- hafnon (hafnium(IV) silicate), Si-site P adjacent to O-site N (P(Si)–N(O)), charge +1, spin 1/2, about Cs symmetry, nucleus: Hf with 7 O at 2.07 to 2.29 Å and 1 N at 2.24 Å, 2.24 Å from the atom with the most spin: r²SCAN on HSE06 geometries Voronoi atomic spin population ρ -0.007 electrons